First-principles data

Formula & Space group & Theory & Result \\
\hline
tetragonal Mg$_{3}$Pt$_{2}$Sc$_{3}$ & P4/mmm & r2SCAN & mass per unit volume 6.08 g/cm^3; decomposition energy ΔE$_{d}$ (compound minus competing phases) 67 meV/atom; cohesive energy 4.25 eV per atom; DOS at E$_{F}$ 0.46 per eV per atom \\
Cs12Pb11BeBr24Cl12 & P1 & r2SCAN & modulus of rigidity (G) 7 GPa; Young's modulus E 18 GPa \\